Simulation summary

HSE06 run on MnMgRb2F6 (space group Fm-3m) finished: calculated largest eigenvalue gap in the neighborhood of the Fermi level = 5.882 eV, calculated highest occupied to lowest unoccupied eigenvalue gap = 5.882 eV, largest atomic spin magnetic moment = 4.489 Bohr magnetons